First-principles data

Within PBEsol + Boltzmann transport, PtLa (Cmcm) (remark: the same calculation in r2SCAN missed its lab check) is found to have an a-axis phonon-limited resistivity at 373 K of 20.8 μΩ cm, a ρph along the b axis at 373 K of 27.4 μΩ cm, a phonon-limited electrical resistivity along c at 373 K of 14.9 μΩ cm and a phonon-limited electrical resistivity at 373 K, averaged over directions of 19.8 μΩ cm.
Within rev-vdW-DF2, the reaction CH3C(CH)CC(CH2)CH3* + O* → CH3C(CH)CC(CH)CH3* + OH* on Ru(10-11) (remark: not checked against measurements) is found to have a ΔEr (each adsorbed species calculated separately) of 0.17 eV.
Within r2SCAN+rVV10//rev-vdW-DF2, the reaction Co(CH2CHCH2)(CO)3(g) + AlH(CH3)2(g) → CoAl(s) + 5/2 C2H2(g) + 3 CO(g) + 7/2 H2(g) (remark: this method missed its lab check, putting depositions too far uphill) is found to have an E_elec(products) − E_elec(reactants) of 8.03 eV, a ΔG_rxn (200 °C, each gas at 1 bar) of 2.95 eV, a ΔG_rxn (300 °C, each gas at 1 bar) of 2.07 eV and a ΔG_rxn (400 °C, each gas at 1 bar) of 1.18 eV.
the aqueous cleavage of the Si-Si bond of SiH3-SiH3 (a cluster model of silicon) by F⁻ with NH4⁺ (3 further explicit waters, etchant at 1 mol/L, its parts already together, associative path) was studied in r2SCAN-D4/SMD//B3LYP-D4 (remark: this method missed its lab check), where its reactant-complex free energy at 25 °C, referenced to the free reactants equals 29.9 kJ/mol, its activation free energy from the separated reactants to the first transition state (Si–F bond formation) at 25 °C equals 66.5 kJ/mol, its ΔG of the first intermediate (adduct) vs. separated reactants at 25 °C equals 59.7 kJ/mol, its Gibbs free energy of the second intermediate (bond cleaved, new group on the central atom) relative to the separated reactants at 25 °C equals 94.7 kJ/mol, its relative Gibbs energy of IM3 at 25 °C (bond broken, new group bound to the center, separated reactants = 0) equals 95.7 kJ/mol and its ΔG_TS4 relative to the sum of the isolated reactants (H transfer, T = 25 °C) equals 88.4 kJ/mol.
Within ωB97M-V/SMD//B3LYP-D4, the third transition state in the aqueous cleavage of the Si-N bond of Si(OH)3-N(SiH3)2 (a cluster model of silicon nitride) by water (helped by ethylenediamine) (3 further explicit waters, etchant at 1 mol/L, associative path; at this point: Si-N breaks and H transfer) is found to have a Wiberg bond order (WBO) of the silicon–nitrogen bond to the leaving group of 0.22, an IAO partial charge of the central Si of 1.87 e and an intrinsic atomic orbital (IAO) charge of the departing nitrogen of -1.15 e.
One impact of a neutral 6.8 eV Xe atom on pristine Pt(111) (incident at 45° from the normal, on a line that passes 1.30 Å from Pt at the top and 0.93 Å from Pt at the top, slab at 0 K, depths below the host's highest atom, negative above it) was studied in r2SCAN molecular dynamics (remark: one trajectory, not a mean), where its projectile depth at 128.1 fs equals -1.82 Å, its projectile depth at 134.1 fs equals -1.81 Å, its projectile depth at 193.7 fs equals -2.28 Å, its projectile depth at 250 fs equals -3.05 Å, its projectile depth at 305.7 fs equals -3.83 Å and its projectile depth at 361.9 fs equals -4.60 Å.
Within rev-vdW-DF2, C in-diffusion at Co/Si-terminated CoSi₂(110) (1.2 C atoms/nm², from its most stable site up to 2.15 Å deep to that 2.15 to 4.3 Å deep) (remark: not checked against measurements; a lower route may have been missed) is found to have an overall activation energy (no ZPE) of 1.44 eV, a change in the energy barrier on including zero-point energy of -0.03 eV and a pre-exponential factor at 300 °C of 7.1e+12 s⁻¹.
The reaction Zr* + 4 F* + pyridine(g) → ZrF4(py)(g) (py = pyridine) at the added Zr atom (originally bonded to 6 F) on β-ZrF₄(100) with one extra ZrF₄ unit (1.54 nm² cell) was studied in RPBE//r2SCAN+rVV10 (remark: not checked against measurements), where its energy change of the overall reaction per etched atom equals -0.85 eV.
gaseous IrCl3(NH2) (name: amidotrichloroiridium) was studied in r2SCAN-D4//ωB97X-D3(BJ) (remark: not checked against measurements), where its vertical ionization energy equals 9.20 eV, its adiabatic IE equals 8.84 eV and its EA_vert equals 3.00 eV.
Within RPBE//rev-vdW-DF2, CHCHCHCHCH* ⟶ CHCHCCHCH* + H* at the Si-terminated (011) facet of PtSi (lattice constants b < a < c) (remark: not checked against measurements) is found to have a ΔEr (each adsorbed species calculated separately) of -0.07 eV.
Within transition-state theory on rev-vdW-DF2//r2SCAN+rVV10, the reaction C6H17N2Si* + H2O → SiMe2(NMe2)2 + OH* at a full inhibitor layer of bis(dimethylamino)dimethylsilane (bound by SiMe2(NMe2)2 → SiC6H17N2* + ½ H2; 2.0 per nm²) on pristine Mo(110) (1.54 nm² cell, gas at 10 Pa) (remark: r2SCAN+rVV10 missed its lab check on layers' densities and losses) is found to have a log10 of the reactive sticking coefficient at 250 °C of -7.2.
Within B2GP-PLYP-D3(BJ)//ωB97X-D3(BJ), gaseous SF5Cl (name: chloropentafluorosulfur) is found to have an adiabatic IE of 11.81 eV and an AEA of 2.66 eV.